amorphous gallium zinc oxide with an atomic Ga:Zn ratio of 1:1, O atom (bonded to 2 Ga and 1 Zn; 2.71 Å from the defect) at an O vacancy holding one H (charge +1; as H on metal; the missing O was bonded to 2 Ga and 1 Zn; nearest metals Ga at 1.5 Å, Ga at 2.1 Å, Zn at 2.3 Å, Ga at 3.3 Å and Ga at 3.4 Å); r2SCAN meta-GGA (remark: such values missed their lab check; a learned potential made the glass); oxygen-17 quadrupolar coupling C_Q: 4.49 MHz; quadrupolar asymmetry parameter η_Q: 0.18
amorphous In-Ga-Zn oxide (In:Ga:Zn = 3:1:1), O atom (bonded to 1 In, 1 Ga and 1 Zn at 1.82 to 2.04 Å), defect-free, quenched sample 5; r²SCAN with semicore states (remark: such values missed their lab check; a learned potential made the glass); oxygen-17 quadrupolar coupling C_Q: 5.11 MHz
amorphous indium gallium zinc oxide with an atomic ratio of In:Ga:Zn = 2:3:1, O atom (bonded to 3 In and 1 Zn; 3.21 Å from the defect) at an O vacancy with one H 4.2 Å away (charge -1; as H on metal; the missing O was bonded to 2 In and 2 Ga; the metals nearest to the vacant site are In at 1.6 Å, Zn at 1.8 Å, Ga at 1.9 Å, Ga at 3.1 Å and Ga at 3.6 Å); HSE06 on r²SCAN geometries (remark: such values missed their lab check; a learned potential made the glass; it may ionize in a larger cell; metals trap two of the electrons, and in HSE06 such forms are almost never as stable as charge +1); oxygen-17 quadrupolar coupling C_Q: -1.54 MHz
amorphous-phase In2O3, O atom (bonded to 4 In; 3.36 Å from the defect) (the higher in coupling of 2 such) at an O vacancy with one H 2.1 Å away (charge -1; as H on metal; the missing O was bonded to 3 In; the metals nearest to the vacant site are In at 1.6 Å, In at 1.8 Å, In at 2.1 Å, In at 3.6 Å and In at 3.8 Å); HSE06 on r²SCAN geometries (remark: such values missed their lab check; a learned potential made the glass; it may ionize in a larger cell; metals trap two of the electrons, and in HSE06 such forms are almost never as stable as charge +1); oxygen-17 quadrupolar coupling C_Q: -0.89 MHz
amorphous indium gallium zinc oxide with an atomic ratio of In:Ga:Zn = 5:1:6, O atom (bonded to 2 In and 2 Zn; 3.59 Å from the defect) at interstitial H (charge +1; as a hydroxyl; nearest metals Zn at 2.4 Å, Ga at 2.6 Å, Zn at 2.6 Å, Zn at 2.7 Å and In at 2.8 Å); LAK on r²SCAN geometries (remark: such values missed their lab check; a learned potential made the glass); oxygen-17 quadrupolar coupling C_Q: 1.79 MHz
amorphous indium zinc oxide with an atomic In:Zn ratio of 1:3, O atom (bonded to 2 In and 2 Zn; 3.27 Å from the defect) at an O vacancy with one H 4.1 Å away (charge -1; as H on metal; the missing O was bonded to 1 In and 3 Zn; the metals nearest to the vacant site are In at 1.4 Å, Zn at 1.8 Å, Zn at 2.1 Å, Zn at 2.7 Å and Zn at 3.3 Å); HSE06 on r²SCAN geometries (remark: such values missed their lab check; a learned potential made the glass; it may ionize in a larger cell; metals trap two of the electrons, and in HSE06 such forms are almost never as stable as charge +1); oxygen-17 quadrupolar coupling C_Q: 2.79 MHz
amorphous indium gallium zinc oxide with an atomic ratio of In:Ga:Zn = 2:1:2, O atom (bonded to 1 In, 1 Ga and 1 Zn; 3.73 Å from the defect) at an O vacancy holding one H (charge +1; as H on metal; the missing O was bonded to 1 Ga and 3 Zn; nearest metals Zn at 2.0 Å, Zn at 2.2 Å, Ga at 2.3 Å, Zn at 2.7 Å and Zn at 3.3 Å); HSE06 on r²SCAN geometries (remark: such values missed their lab check; a learned potential made the glass); oxygen-17 quadrupolar coupling C_Q: 5.69 MHz
amorphous indium gallium zinc oxide with an atomic ratio of In:Ga:Zn = 10:1:1, O atom (bonded to 3 In; to 4 In without the defect; 1.89 Å from the defect) at interstitial H (charge +1; as a hydroxyl; nearest metals In at 2.8 Å, In at 2.9 Å, In at 2.9 Å, In at 3.0 Å and In at 3.0 Å); LAK on r²SCAN geometries (remark: such values missed their lab check; a learned potential made the glass; includes a lasting rearrangement of the glass); oxygen-17 quadrupolar coupling C_Q: 4.13 MHz
a-InGaZnO4 (cooling rate 270 K/ps), O atom (bonded to 1 In and 2 Ga; 2.63 Å from the defect) at interstitial H (charge +1; as a hydroxyl; nearest metals Ga at 2.4 Å, Zn at 2.5 Å, Ga at 3.2 Å, Ga at 3.3 Å and In at 3.4 Å); r2SCAN meta-GGA (remark: such values missed their lab check; a learned potential made the glass); oxygen-17 quadrupolar coupling C_Q: 4.63 MHz; quadrupolar asymmetry parameter η_Q: 0.79
amorphous gallium zinc oxide with an atomic Ga:Zn ratio of 2:1, O atom (bonded to 3 Ga; 3.51 Å from the defect) at interstitial H (charge +1; as a hydroxyl; nearest metals Ga at 2.3 Å, Ga at 2.4 Å, Ga at 2.6 Å, Zn at 2.6 Å and Zn at 3.0 Å); LAK on r²SCAN geometries (remark: such values missed their lab check; a learned potential made the glass); oxygen-17 quadrupolar coupling C_Q: 4.28 MHz
amorphous indium gallium zinc oxide with an atomic ratio of In:Ga:Zn = 1:2:1, O atom (bonded to 1 In, 1 Ga and 1 Zn at 1.81 to 2.06 Å), sample 5, generated by quenching, no defect introduced; LAK on r²SCAN geometries (remark: such values missed their lab check; a learned potential made the glass); oxygen-17 quadrupolar coupling C_Q: 4.86 MHz
amorphous In-Ga oxide (In:Ga = 1:2), O atom (bonded to 2 In and 1 Ga; 3.99 Å from the defect) at interstitial H (charge +1; as a hydroxyl; nearest metals Ga at 2.3 Å, Ga at 2.7 Å, In at 2.7 Å, Ga at 2.8 Å and Ga at 2.9 Å); HSE06 on r²SCAN geometries (remark: such values missed their lab check; a learned potential made the glass; includes a lasting rearrangement of the glass); oxygen-17 quadrupolar coupling C_Q: 4.86 MHz
amorphous Ga-Zn oxide (Ga:Zn = 1:2), O atom (bonded to 1 Ga and 3 Zn; 3.48 Å from the defect) at an O vacancy holding two H (charge 0; as two H on metals; the missing O was bonded to 1 Ga and 3 Zn; nearest metals Zn at 2.0 Å, Ga at 2.2 Å, Zn at 2.3 Å, Zn at 2.3 Å and Ga at 3.3 Å); HSE06 on r²SCAN geometries (remark: such values missed their lab check; a learned potential made the glass); oxygen-17 quadrupolar coupling C_Q: 3.49 MHz
amorphous gallium zinc oxide with an atomic Ga:Zn ratio of 5:1, O atom (bonded to 2 Ga and 1 Zn; 2.19 Å from the defect) at an O vacancy (charge 0; the missing O was bonded to 3 Ga and 1 Zn; nearest metals Ga at 1.4 Å, Ga at 1.8 Å, Zn at 2.6 Å, Ga at 2.8 Å and Ga at 3.5 Å); LAK on r²SCAN geometries (remark: such values missed their lab check; a learned potential made the glass; includes a lasting rearrangement of the glass); oxygen-17 quadrupolar coupling C_Q: 5.16 MHz
amorphous indium gallium oxide with an atomic In:Ga ratio of 1:5, O atom (bonded to 1 In and 2 Ga; 3.28 Å from the defect) at interstitial H (charge -1; as a hydroxyl; nearest metals Ga at 2.6 Å, Ga at 2.6 Å, Ga at 2.7 Å, Ga at 2.8 Å and Ga at 3.0 Å); r2SCAN meta-GGA (remark: such values missed their lab check; a learned potential made the glass; metals trap two of the electrons, and in HSE06 such forms are almost never as stable as charge +1; includes a lasting rearrangement of the glass); oxygen-17 quadrupolar coupling C_Q: 1.59 MHz; quadrupolar asymmetry parameter η_Q: 0.20
amorphous In-Ga-Zn oxide (In:Ga:Zn = 3:2:1), O atom (bonded to 4 In; 3.61 Å from the defect) at interstitial H (charge -1; as H on metal; nearest metals In at 1.9 Å, In at 1.9 Å, Zn at 2.3 Å, In at 2.7 Å and Ga at 3.3 Å); HSE06 on r²SCAN geometries (remark: such values missed their lab check; a learned potential made the glass; usually not the lowest form at this charge); oxygen-17 quadrupolar coupling C_Q: 1.12 MHz
amorphous In-Ga-Zn oxide (In:Ga:Zn = 1:3:6), O atom (bonded to 2 In and 2 Zn at 1.97 to 2.12 Å), defect-free, quenched sample 6; r²SCAN with semicore states (remark: such values missed their lab check; a learned potential made the glass); oxygen-17 quadrupolar coupling C_Q: -2.76 MHz
amorphous indium gallium zinc oxide with an atomic ratio of In:Ga:Zn = 2:1:3, O atom (bonded to 1 In and 2 Ga; 3.71 Å from the defect) at an O vacancy holding one H (charge +1; as H on metal; the missing O was bonded to 2 In and 1 Ga; nearest metals In at 2.1 Å, In at 2.3 Å, Ga at 2.7 Å, Zn at 3.0 Å and Ga at 3.2 Å); HSE06 on r²SCAN geometries (remark: such values missed their lab check; a learned potential made the glass; includes a lasting rearrangement of the glass); oxygen-17 quadrupolar coupling C_Q: 5.07 MHz
amorphous In-Zn oxide (In:Zn = 1:1), O atom (bonded to 3 In and 1 Zn at 1.93 to 2.62 Å), defect-free, quenched sample 7; LAK on r²SCAN geometries (remark: such values missed their lab check; a learned potential made the glass); oxygen-17 quadrupolar coupling C_Q: -2.92 MHz
amorphous In-Ga oxide (In:Ga = 2:1), O atom (of a hydroxyl; neighbours Ga at 1.93 Å (which has 5 O), In at 2.34 Å (6 O), In at 2.40 Å (5 O); H at 0.984 Å; 0.98 Å from the defect) at interstitial H (charge -1; as a hydroxyl; nearest metals Ga at 2.4 Å, In at 2.5 Å, In at 2.7 Å, In at 2.9 Å and In at 3.0 Å); r2SCAN meta-GGA (remark: such values missed their lab check; a learned potential made the glass; the structure isn't a minimum in HSE06; it may ionize in a larger cell; metals trap two of the electrons, and in HSE06 such forms are almost never as stable as charge +1); oxygen-17 quadrupolar coupling C_Q: -5.61 MHz; quadrupolar asymmetry parameter η_Q: 0.69
amorphous indium gallium zinc oxide with an atomic ratio of In:Ga:Zn = 1:4:1, O atom (bonded to 1 In and 2 Ga; 3.93 Å from the defect) at an O vacancy (charge 0; the missing O was bonded to 1 In, 1 Ga and 1 Zn; nearest metals Ga at 1.5 Å, In at 1.8 Å, Zn at 2.5 Å, Ga at 3.3 Å and Ga at 3.5 Å); r2SCAN meta-GGA (remark: such values missed their lab check; a learned potential made the glass); oxygen-17 quadrupolar coupling C_Q: 3.90 MHz; quadrupolar asymmetry parameter η_Q: 0.35
amorphous In-Zn oxide (In:Zn = 1:2), O atom (bonded to 2 In and 2 Zn at 1.95 to 2.28 Å), defect-free, quenched sample 7; LAK on r²SCAN geometries (remark: such values missed their lab check; a learned potential made the glass; the sign means little, as η is near 1); oxygen-17 quadrupolar coupling C_Q: -2.86 MHz
amorphous indium gallium oxide with an atomic In:Ga ratio of 1:1, O atom (bonded to 3 In and 1 Ga; 3.24 Å from the defect) at an O vacancy (charge 0; the missing O was bonded to 2 In and 2 Ga; nearest metals Ga at 1.3 Å, In at 1.9 Å, In at 2.2 Å, Ga at 2.6 Å and Ga at 3.6 Å); r2SCAN meta-GGA (remark: such values missed their lab check; a learned potential made the glass); oxygen-17 quadrupolar coupling C_Q: 1.72 MHz; quadrupolar asymmetry parameter η_Q: 0.74
amorphous indium zinc oxide with an atomic In:Zn ratio of 5:1, O atom (bonded to 3 In and 1 Zn; to 3 In without the defect; 2.93 Å from the defect) at interstitial H (charge -1; as a hydroxyl; nearest metals In at 2.6 Å, In at 2.6 Å, In at 2.7 Å, Zn at 2.9 Å and In at 2.9 Å); HSE06 on r²SCAN geometries (remark: such values missed their lab check; a learned potential made the glass; it may ionize in a larger cell; metals trap two of the electrons, and in HSE06 such forms are almost never as stable as charge +1; includes a lasting rearrangement of the glass); oxygen-17 quadrupolar coupling C_Q: -2.21 MHz
amorphous In-Ga-Zn oxide (In:Ga:Zn = 1:1:4), O atom (bonded to 2 Ga and 2 Zn; 3.58 Å from the defect) at interstitial H (charge +1; as a hydroxyl; nearest metals Zn at 2.4 Å, Ga at 2.4 Å, Zn at 2.6 Å, In at 2.7 Å and Ga at 2.8 Å); HSE06 on r²SCAN geometries (remark: such values missed their lab check; a learned potential made the glass; includes a lasting rearrangement of the glass); oxygen-17 quadrupolar coupling C_Q: 1.94 MHz
amorphous In-Ga-Zn oxide (In:Ga:Zn = 1:1:2), O atom (bonded to 4 Zn at 1.95 to 2.03 Å), defect-free, quenched sample 8; LAK on r²SCAN geometries (remark: such values missed their lab check; a learned potential made the glass); oxygen-17 quadrupolar coupling C_Q: -1.87 MHz
amorphous indium gallium zinc oxide with an atomic ratio of In:Ga:Zn = 4:1:1, O atom (bonded to 2 In, 1 Ga and 1 Zn; 3.03 Å from the defect) at interstitial H (charge -1; as H on metal; nearest metals In at 1.8 Å, In at 2.1 Å, Zn at 3.0 Å, In at 3.1 Å and In at 3.4 Å); HSE06 on r²SCAN geometries (remark: such values missed their lab check; a learned potential made the glass; usually not the lowest form at this charge); oxygen-17 quadrupolar coupling C_Q: 3.70 MHz
amorphous indium gallium oxide with an atomic In:Ga ratio of 3:1, O atom (of a hydroxyl; neighbours In at 2.14 Å (which has 6 O), In at 2.24 Å (6 O); H at 0.982 Å; 0.98 Å from the defect) at interstitial H (charge -1; as a hydroxyl; nearest metals In at 2.6 Å, In at 2.6 Å, In at 2.7 Å, In at 2.7 Å and In at 3.1 Å); HSE06 on r²SCAN geometries (remark: such values missed their lab check; a learned potential made the glass; metals trap two of the electrons, and in HSE06 such forms are almost never as stable as charge +1; includes a lasting rearrangement of the glass); oxygen-17 quadrupolar coupling C_Q: 6.11 MHz; quadrupolar asymmetry parameter η_Q: 0.66
amorphous Ga2O3, O atom (bonded to 3 Ga; 3.81 Å from the defect) at an O vacancy (charge +2; the missing O was bonded to 4 Ga; nearest metals Ga at 2.1 Å, Ga at 2.1 Å, Ga at 2.3 Å, Ga at 2.4 Å and Ga at 3.1 Å); LAK on r²SCAN geometries (remark: such values missed their lab check; a learned potential made the glass); oxygen-17 quadrupolar coupling C_Q: 4.58 MHz
amorphous Ga-Zn oxide (Ga:Zn = 1:5), O atom (bonded to 1 Ga and 2 Zn; 3.01 Å from the defect) at interstitial H (charge -1; as a hydroxyl; nearest metals Zn at 2.5 Å, Zn at 2.5 Å, Zn at 3.3 Å, Zn at 3.4 Å and Zn at 3.6 Å); HSE06 on r²SCAN geometries (remark: such values missed their lab check; a learned potential made the glass; it may ionize in a larger cell; metals trap two of the electrons, and in HSE06 such forms are almost never as stable as charge +1); oxygen-17 quadrupolar coupling C_Q: 5.19 MHz